Computed values

Crystal & Case & Theory & Remark & Binding energy of occupied level 1, counted from the highest, with levels of like energy grouped [eV] & Binding energy of occupied level 2, counted from the highest, with levels of like energy grouped [eV] & Binding energy of occupied level 3, counted from the highest, with levels of like energy grouped [eV] & Binding energy of occupied level 4, counted from the highest, with levels of like energy grouped [eV] & Binding energy of occupied level 5, counted from the highest, with levels of like energy grouped [eV] & Binding energy of occupied level 6, counted from the highest, with levels of like energy grouped [eV] \\
\hline
gaseous Nb(NtBu)Cl3 & name: (tert-butylimido)trichloroniobium & G0W0@ωB97X-D3(BJ)//ωB97X-D3(BJ) & not checked against measurements & 10.3 & 11.6 & 12.1 & 12.6 & 12.9 & 13.2 \\